nickel (Ni), uniaxial strain ∥ [111]: +1.5%, transverse dimensions constant by PBEsol+DMFT -> largest long-lived d-shell local moment in the paramagnetic state 0.328 μ_B, max. instantaneous d moment 1.041 μ_B, effective mass enhancement 2.325
Ni₄AgCu in Amm2, orthorhombic by PBEsol+DMFT -> largest long-lived d-shell local moment in the paramagnetic state 0.387 μ_B, max. instantaneous d moment 1.022 μ_B, effective mass enhancement 2.558
Nb₄W₅ in I4/mmm, tetragonal, uniaxially strained by +2.4% along [110] by PBEsol+DMFT -> largest long-lived d-shell local moment in the paramagnetic state 0.051 μ_B, max. instantaneous d moment 1.714 μ_B, effective mass enhancement 1.043
CrCo3S4 in P-43m, +1% biaxial strain in the (001) plane by PBEsol+DMFT -> largest long-lived d-shell local moment in the paramagnetic state 0.450 μ_B, max. instantaneous d moment 1.924 μ_B, effective mass enhancement 1.609
CaCo₃CuB in P6/mmm, hexagonal, +1.5% biaxial strain parallel to (0001) by PBEsol+DMFT -> largest long-lived d-shell local moment in the paramagnetic state 0.546 μ_B, max. instantaneous d moment 1.464 μ_B, effective mass enhancement 2.007
FeB in Cmcm, +1.5% uniaxial strain along [010], other dimensions held by PBEsol+DMFT -> largest long-lived d-shell local moment in the paramagnetic state 0.831 μ_B, max. instantaneous d moment 1.857 μ_B, effective mass enhancement 2.386
manganese tetraboride (MnB₄) in Immm, orthorhombic, -2.4% biaxial strain parallel to (100) by PBEsol+DMFT -> largest long-lived d-shell local moment in the paramagnetic state 0.447 μ_B, max. instantaneous d moment 1.780 μ_B, effective mass enhancement 2.014
WNiP in P-62m, hexagonal, uniaxially strained by -2.4% along [0001] by PBEsol+DMFT -> largest long-lived d-shell local moment in the paramagnetic state 0.061 μ_B, max. instantaneous d moment 0.987 μ_B, effective mass enhancement 1.080
Ta₃Ru₄Zn in R-3m, rhombohedral by PBEsol+DMFT -> largest long-lived d-shell local moment in the paramagnetic state 0.082 μ_B, max. instantaneous d moment 1.477 μ_B, effective mass enhancement 1.095
Cr₃Fe₃Ga₂ in Pmmm, orthorhombic by PBEsol+DMFT -> largest long-lived d-shell local moment in the paramagnetic state 2.067 μ_B, max. instantaneous d moment 2.448 μ_B
iron indium sulfide (FeIn₂S₄) in I-4, tetragonal, -1.5% biaxial strain in (110), no Poisson relaxation by PBEsol+DMFT -> largest long-lived d-shell local moment in the paramagnetic state 3.402 μ_B, max. instantaneous d moment 3.470 μ_B
Zr₂Ni₄GaSb in P-3m1, trigonal, uniaxially strained by -2% along [1-100] by PBEsol+DMFT -> largest long-lived d-shell local moment in the paramagnetic state 0.059 μ_B, max. instantaneous d moment 1.029 μ_B, effective mass enhancement 1.182
Ni₂Se₃ in R-3m, rhombohedral, constrained to the Pd₂Se₃ lattice by PBEsol+DMFT -> largest long-lived d-shell local moment in the paramagnetic state 0.141 μ_B, max. instantaneous d moment 1.094 μ_B, effective mass enhancement 1.308
cobalt (Co) in Pm-3n, cubic by PBEsol+DMFT -> largest long-lived d-shell local moment in the paramagnetic state 0.946 μ_B, max. instantaneous d moment 1.656 μ_B, effective mass enhancement 2.522
CrZn₁₂ in Im-3, cubic by PBEsol+DMFT (remark: not the ground state) -> largest long-lived d-shell local moment in the paramagnetic state 2.694 μ_B, max. instantaneous d moment 3.118 μ_B
SrRuTeO₆ in P312, trigonal by PBEsol+DMFT -> largest long-lived d-shell local moment in the paramagnetic state 1.726 μ_B, max. instantaneous d moment 2.076 μ_B
Mg₄MnCd₃S₄Te₄ in Cm, monoclinic by PBEsol+DMFT -> largest long-lived d-shell local moment in the paramagnetic state 4.824 μ_B, max. instantaneous d moment 4.842 μ_B
Sc4RhCo2Hg in R-3m by PBEsol+DMFT -> largest long-lived d-shell local moment in the paramagnetic state 0.385 μ_B, max. instantaneous d moment 1.471 μ_B, effective mass enhancement 1.449
Co₂Ag₂Ir₃ in Cm, monoclinic by PBEsol+DMFT -> largest long-lived d-shell local moment in the paramagnetic state 0.975 μ_B, max. instantaneous d moment 1.679 μ_B, effective mass enhancement 1.821
VCrCl₄I₂ in C2/m, monoclinic by PBEsol+DMFT (remark: not the ground state) -> largest long-lived d-shell local moment in the paramagnetic state 3.046 μ_B, max. instantaneous d moment 3.232 μ_B
Zr3NbTi2Ge4 in Amm2, -1.6% biaxial strain in the (100) plane by PBEsol+DMFT -> largest long-lived d-shell local moment in the paramagnetic state 0.303 μ_B, max. instantaneous d moment 1.744 μ_B, effective mass enhancement 1.157
ordered Sr₀.₅Ca₀.₅Ni₄Sn₂ in I422, tetragonal by PBEsol+DMFT -> largest long-lived d-shell local moment in the paramagnetic state 0.081 μ_B, max. instantaneous d moment 0.957 μ_B, effective mass enhancement 1.356
V2FePt5 in Cmmm by PBEsol+DMFT -> largest long-lived d-shell local moment in the paramagnetic state 2.311 μ_B, max. instantaneous d moment 2.614 μ_B
Fe4Pd3Ni in I4/mmm by PBEsol+DMFT -> largest long-lived d-shell local moment in the paramagnetic state 2.589 μ_B, max. instantaneous d moment 2.795 μ_B
Ba₂CuFeO₃S in P4/nmm, tetragonal, -3.6% biaxial strain in (100), no Poisson relaxation by PBEsol+DMFT -> largest long-lived d-shell local moment in the paramagnetic state 4.642 μ_B, max. instantaneous d moment 4.675 μ_B
MgFePd₆ in Cmmm, orthorhombic by PBEsol+DMFT -> largest long-lived d-shell local moment in the paramagnetic state 2.985 μ_B, max. instantaneous d moment 3.087 μ_B
CuPd₄In in Cmmm, orthorhombic by PBEsol+DMFT -> largest long-lived d-shell local moment in the paramagnetic state 0.019 μ_B, max. instantaneous d moment 0.641 μ_B, effective mass enhancement 1.030
MnPtP in P4/nmm, tetragonal by PBEsol+DMFT -> largest long-lived d-shell local moment in the paramagnetic state 2.657 μ_B, max. instantaneous d moment 3.029 μ_B
Pt₅Pd in P4/mmm, tetragonal by PBEsol+DMFT -> largest long-lived d-shell local moment in the paramagnetic state 0.078 μ_B, max. instantaneous d moment 0.752 μ_B, effective mass enhancement 1.016
BaLaTi₂O₆ in P4/mmm, tetragonal by PBEsol+DMFT -> largest long-lived d-shell local moment in the paramagnetic state 0.188 μ_B, max. instantaneous d moment 1.258 μ_B, effective mass enhancement 1.398
ordered Sr₀.₅Ca₀.₅Co₄Sn₂ in I422, tetragonal by PBEsol+DMFT -> largest long-lived d-shell local moment in the paramagnetic state 0.693 μ_B, max. instantaneous d moment 1.532 μ_B, effective mass enhancement 2.169
Cu₆ZnO₈ in Fm-3m, cubic, uniaxially strained by -1% along [111] by PBEsol+DMFT -> largest long-lived d-shell local moment in the paramagnetic state 0.389 μ_B, max. instantaneous d moment 0.882 μ_B, effective mass enhancement 2.868